First-principles data

amorphous InGaZnO4, O atom (neighbours Ga at 1.86 Å (which has 4 O), Zn at 1.91 Å (4 O), Zn at 2.10 Å (5 O), Ga at 2.29 Å (5 O); 2.37 Å from the defect) at an O vacancy (charge +2; the missing O was bonded to 2 In, 1 Ga and 1 Zn; nearest metals Ga at 2.2 Å, Zn at 2.4 Å, In at 2.4 Å, In at 3.0 Å and Zn at 3.4 Å), 1 eV broadening, energy scale calibrated to ZnO's measured peak
functional: LAK with a full core hole on r²SCAN geometries
remark: such values missed their lab check; a learned potential made the glass
onset of the O K-edge absorption (where the cross-section reaches 0.25 Mb): 531.74 eV
centroid of the O K-edge absorption (over 528 to 548 eV): 538.75 eV
peak energy of the O K-edge absorption (1st of 3 peaks): 534.7 eV
peak energy of the O K-edge absorption (2nd of 3 peaks): 539.6 eV
peak energy of the O K-edge absorption (3rd of 3 peaks): 541.7 eV